First-principles data

r2SCAN run on Al₄Rh₅Zr (P4/mmm, No. 123), (110) surface, 8.4 Å film finished: density of states within about 0.2 eV of the Fermi level = 0.522 states/eV per atom
PBEsol run on ordered GaAs₀.₅Sb₀.₅ (I4̄2d, No. 122), (110) surface, 6.3 Å film finished: ionization energy = 4.7 eV
LAK run on CoSiGe (P4/nmm, No. 129) finished: density of states within about 0.4 eV of the Fermi level = 0.351 states/eV per atom
PBEsol run on Na₆OTe₂ (P3̄m1, No. 164), (101̄0) surface, 11.8 Å film finished: electron affinity = 3.2 eV
HSE06 run on beta-cristobalite-type GeO2 (I-42d) (remark: doubtful: two programs disagree under PBEsol) finished: lattice constant a = 5.124 Å, mean distance to the nearest neighbour = 1.737 Å, mean distance from Ge to its 4 nearest neighbours = 1.737 Å
MACE-MPA-0 (machine-learned potential) run on In5As3PSb (P1) finished: bulk modulus = 51 GPa
PBEsol run on PdBaAs (P6̄m2, No. 187), (112̄0) surface, 8.6 Å film finished: density of states within about 0.2 eV of the Fermi level = 0.780 states/eV per atom
MACE-MPA-0+D3(BJ) (machine-learned potential) run on NbTeSeI₂ (C2/m, No. 12) finished: bulk modulus = 30 GPa
r2SCAN run on Al₈Pt₂RhIr₅ (Fmmm, No. 69) finished: volume = 14 Å³ per atom
r2SCAN run on Mo₃WTaN₅ (P3m1, No. 156), Ti_W, 1 in 4 finished: substitution energy = -4.1 eV
PBEsol run on GaIn₅P₂Sb₄ (P1, No. 1), Cd_In (site 3 of 5), 1 in 10 finished: density of states within about 0.4 eV of the Fermi level = 0.182 states/eV per atom
MS2 run on SnSr₄O₆ (R3̄c, No. 167) (remark: doubtful) finished: hole mass (harmonic mean over directions) = 6.837 m_e
PET-OMat-S (machine-learned potential) run on B2 AlIr, Pd_Ir, 1 in 16 finished: substitution energy = 0.6 eV
PBEsol+DMFT run on VMo₂O₆ (P4₂/mnm, No. 136), (001) surface, 4.2 Å film finished: largest lasting moment of a d shell in the paramagnet = 2.889 μB, largest instantaneous moment of a d shell = 2.984 μB
HSE06 run on BiRh₆Mg₅ (Cmmm, No. 65), (010) surface, 13.2 Å film finished: density of states within about 0.2 eV of the Fermi level = 0.310 states/eV per atom
LDA run on Ag3AuSe2 (R32), (10-10) surface, 8.4 Å film finished: ionization energy = 5.6 eV
r2SCAN run on AgAuHf, (110)-oriented slab, about 8 Å thick, with Hg for the outermost Ag finished: work function = 4.4 eV
SevenNet-0 (machine-learned potential) run on VTa₃Ti₄N₄ (I4mm, No. 107) finished: bulk modulus = 241 GPa
HSE12 run on TiNi2Cu (P4/mmm), (110) surface, 4.3 Å film finished: theoretical band gap = 0.0 eV
r2SCAN run on rutile VO₂ (P4₂/mnm, No. 136), W_V, 25% W finished: lattice constant a = 4.614 Å, lattice constant c = 2.925 Å, mean distance from the doped site to its 6 nearest neighbours = 1.931 Å, change in volume per atom = 6.304 %
r2SCAN run on Al₃ZnCa₃Ge₂ (P31m, No. 157), Cu_Ge, 1 in 6 finished: substitution energy = 1.2 eV
PBEsol run on Mg₃BN₃ (P4/mmm, No. 123), Na_Mg (5-fold site), 1 in 24 finished: largest spin moment on one atom = 0.163 μB
HSE06 run on NiPt₃La₃ (Imm2, No. 44), (100) surface, 10.1 Å film (remark: doubtful: it includes the strain energy of another functional's geometry) finished: surface energy = 1.1 J/m²
r2SCAN+SOC run on MoWGe₂Si₂ (Amm2, No. 38), (010) surface, 6.9 Å film finished: theoretical band gap = 0.0 eV
HSE06 run on Zn₃CdS₃Te (Imm2, No. 44) finished: volume = 23 Å³ per atom
r2SCAN run on RuPd2NiGe2 (P42/nmc), (001) surface, 6.4 Å film finished: surface energy = 1.3 J/m²
HISS run on AgBa₂B₂O₆ (C2/m, No. 12) finished: density of states within about 0.4 eV of the Fermi level = 0.094 states/eV per atom
MACE-MPA-0 (machine-learned potential) run on WMo2Ge4Si2 (Fmm2) finished: bulk modulus = 180 GPa
HSE06 run on ordered Si₀.₅Ge₀.₅ (P4₁22, No. 91), (001) surface, 6.9 Å film, hydrogen-capped finished: ionization energy = 5.8 eV
PBEsol+DMFT run on Ni₃V₂ (Cmcm, No. 63), (100) surface, 12.6 Å film finished: largest lasting moment of a d shell in the paramagnet = 1.006 μB, largest instantaneous moment of a d shell = 2.142 μB, mass enhancement of the quasiparticles = 1.865
PBEsol run on Sr₄Sb₂O (I4mm, No. 107), (100) surface, 7.4 Å film finished: theoretical band gap = 0.0 eV
PBEsol run on WTa₅CN₅ (Pm, No. 6), F_N (site 1 of 5), 1 in 10 finished: density of states within about 0.4 eV of the Fermi level = 0.284 states/eV per atom